According to DFT-r2SCAN, Mg at the Σ5 (310)[001] symmetric tilt grain boundary in fcc Rh (substituting for Rh 2.9 Å from the boundary plane, one solute atom per 0.91 nm²) (remark: this method missed its lab check) has a segregation energy from a substitutional site in bulk Rh (negative if bound) of -0.02 eV.